Simulation summary

formula; symmetry; functional; remark; energy of mixing from Cs2In3 and K2In3 in the I4/mmm structure [meV/atom]
CsK3In6; I4mm; DFT-HSE06; doubtful: it includes the strain energy of another functional's geometry; 0.766